First-principles data

formula; space group; system; functional; remark; nearest-neighbor Pb-N distance (charge state +1) [Å]; Pb displacement from the ideal lattice site, charge state +1 [Å]
alpha-Si3N4; P31c; Pb-on-Si substitution, on the 6c site with 4 N neighbours at a mean 1.74 Å; r2SCAN meta-GGA; this charge state isn't settled; 2.00; 0.25